Simulation summary

r2SCAN+D3(BJ) gives HgO (mercuric oxide) [C2/c] (remark: doubtful) a hole mass (harmonic mean over directions) of 1.081 m_e.
DFT-r2SCAN gives MgLaCuAs2 [P3m1] a hole mass (harmonic mean over directions) of 0.342 m_e.
GAM gives SnGe4Si [Cm] a hole mass (harmonic mean over directions) of 0.053 m_e.
PBEsol+D3 predicts that sodium lithium gold bromide (NaLi3Au4Br8) [R-3m] (remark: doubtful: it relaxed to a cell whose proportions differ from the given one's by over 8%) has a hole mass (harmonic mean over directions) of 1.080 m_e.
DFT (LDA) gives an ultrathin sheet of Bi2Sb2STe5 [Cm] (1 layer) a hole mass (harmonic mean over directions) of 0.416 m_e.
r2SCAN+D3(BJ) gives NaTaOCl4 [C2/m] (remark: doubtful) a hole mass (harmonic mean over directions) of 2.748 m_e.
r2SCAN+D3(BJ)-ATM predicts that GeAs2 [Pbam] has a hole mass (harmonic mean over directions) of 0.430 m_e.
r2SCAN+D3(BJ) gives an ultrathin sheet of Mo2SSe2Te [Cm] (4 layers) a hole mass (harmonic mean over directions) of 1.044 m_e.